HSE06 on r2SCAN geometries gives an O atom (bonded to 3 In and 1 Ga; 3.37 Å from the defect) at an O vacancy holding two H (charge +2; as one H on metal and a hydroxyl; the missing O was bonded to 1 In and 2 Ga; nearest metals Ga at 1.9 Å, Ga at 2.1 Å, In at 2.3 Å, Zn at 2.9 Å and Zn at 3.1 Å) in InGaZnO4 in the amorphous phase (remark: such values missed their lab check; a learned potential made the glass; includes a lasting rearrangement of the glass) a ¹⁷O quadrupolar coupling constant C_Q of 2.40 MHz.
transition-state theory on HSE06-D3(BJ)//r2SCAN+rVV10 predicts that the reaction O-H* + Si2Cl6 → O-Si(SiCl3)Cl2* + HCl at a full inhibitor layer of (dimethylamino)trimethylsilane (bound by SiMe3(NMe2) + H* → SiC3H9* + C2H7N; 0.7 per nm²) on SiOCH model surface of methylated a-SiO2 (2.8 Si-CH3/nm², 1.4 OH/nm²) (1.45 nm² surface unit cell, gas-phase pressure of 10 Pa) (remark: not checked against measurements; one patch of a glass that a learned potential made; the slab may have a lower form; with estimated vibrations) has an Arrhenius activation energy of the reaction from the adsorbed state at 400 °C of 1.40 eV, a log10 of the forward rate constant from the adsorbed state (s⁻¹) at 400 °C of 1.1, a decadic logarithm of the reverse reaction rate constant, k in s⁻¹, at 400 °C of 2.1, an activation energy from the local Arrhenius slope for gaseous product desorption at 400 °C of 0.21 eV, a log10[k_des(product) (s⁻¹)] at 400 °C of 12.8 and a log10 γ (γ = reaction probability per collision) at 400 °C of -11.8.